r²SCAN gives the (Ga<sub>Al</sub> + H<sub>i</sub>) complex in alpha-aluminium oxide (overall spin moment 0 μB when the defect charge is +1, 1 μB when it is 0, metastable arrangement when it is +1) (remark: one charge is never the lowest (negative U); from an extrapolated curve; such values missed their lab check) a relaxation energy in charge state 0, from the equilibrium geometry of charge state +1 of 4.03 eV. HISS predicts that In<sub>Hf</sub> in ferroelectric orthorhombic hafnium dioxide (total magnetization (μB): 1 for q = 0, 0 for q = -1) (remark: the same atoms are lower as another defect; such values missed their lab check) has a relaxation energy in charge state 0, from the equilibrium geometry of charge state -1 of 1.29 eV, a Huang–Rhys factor S for relaxation in charge state 0 from the geometry of charge state -1 of 41, an effective mode energy in charge state 0, one-dimensional 0/-1 configuration coordinate of 26 meV, a relaxation energy in charge state -1, from the equilibrium geometry of charge state 0 of 1.41 eV, a Huang–Rhys factor S for relaxation in charge state -1 from the geometry of charge state 0 of 43 and an effective mode energy in charge state -1, one-dimensional 0/-1 configuration coordinate of 28 meV. HSE06 predicts that C on Si's site next to C on Si's site in β-Si3N4 (P63/m) (net spin 1 μB at charge +1 and 0 μB at charge 0, in a metastable form at charge +1) (remark: the pair isn't bound at some charges; such values missed their lab check) has a relaxation energy in charge state +1, from the equilibrium geometry of charge state 0 of 0.79 eV, a Huang–Rhys factor S for relaxation in charge state +1 from the geometry of charge state 0 of 11, an effective mode energy in charge state +1, one-dimensional +1/0 configuration coordinate of 61 meV, a relaxation energy in charge state 0, from the equilibrium geometry of charge state +1 of 0.91 eV, a Huang–Rhys factor S for relaxation in charge state 0 from the geometry of charge state +1 of 12 and an effective mode energy in charge state 0, one-dimensional +1/0 configuration coordinate of 66 meV. HISS predicts that As on N's site in wurtzite AlN (P63mc) (net spin 2 μB at charge +2 and 1 μB at charge +1) (remark: the spin is unsure; such values missed their lab check) has a relaxation energy in charge state +2, from the equilibrium geometry of charge state +1 of 0.71 eV, a Huang–Rhys factor S for relaxation in charge state +2 from the geometry of charge state +1 of 14, an effective mode energy in charge state +2, one-dimensional +2/+1 configuration coordinate of 43 meV, a relaxation energy in charge state +1, from the equilibrium geometry of charge state +2 of 0.79 eV, a Huang–Rhys factor S for relaxation in charge state +1 from the geometry of charge state +2 of 15 and an effective mode energy in charge state +1, one-dimensional +2/+1 configuration coordinate of 45 meV. r²SCAN predicts that the (C<sub>Si</sub> + Cr<sub>i</sub>) complex in silicon (Si) (overall spin moment 5 μB when the defect charge is +1, 4 μB when it is 0, metastable arrangement when it is 0) (remark: the pair isn't bound at some charges; such values missed their lab check) has a relaxation energy in charge state +1, from the equilibrium geometry of charge state 0 of 0.10 eV, a Huang–Rhys factor S for relaxation in charge state +1 from the geometry of charge state 0 of 3.9, an effective mode energy in charge state +1, one-dimensional +1/0 configuration coordinate of 25 meV, a relaxation energy in charge state 0, from the equilibrium geometry of charge state +1 of 0.08 eV, a Huang–Rhys factor S for relaxation in charge state 0 from the geometry of charge state +1 of 3.2 and an effective mode energy in charge state 0, one-dimensional +1/0 configuration coordinate of 25 meV. r²SCAN gives Cu<sub>Si</sub> in 4H-silicon carbide (Si_h site, net magnetic moment 2 μB when the charge is +1 and 3 μB when it is 0) (remark: the spin is unsure; one charge would lose its carrier to a band; from an extrapolated curve; such values missed their lab check) a relaxation energy in charge state +1, from the equilibrium geometry of charge state 0 of 0.13 eV and a Huang–Rhys factor S for relaxation in charge state +1 from the geometry of charge state 0 of 1.6. DD-r²SCAN predicts that C<sub>O</sub> in m-zirconium oxide (O site with Zr coordination number 4 and average bond distance 2.21 Å, supercell moment 0 μB for charge 0, 1 μB for charge -1, metastable atomic arrangement for charge 0) (remark: one charge is never the lowest (negative U); a lower electronic state was found; from an extrapolated curve; such values missed their lab check) has a relaxation energy in charge state -1, from the equilibrium geometry of charge state 0 of 4.18 eV. DD-r²SCAN gives the (Be<sub>Ga</sub> + Va<sub>As</sub>) complex in gallium(III) arsenide (GaAs) (net moment 1 μB in the +1 state and 0 μB in the 0 state, metastable atomic configuration in the +1 and 0 states) (remark: one charge is never the lowest (negative U); such values missed their lab check) a relaxation energy in charge state 0, from the equilibrium geometry of charge state +1 of 0.73 eV.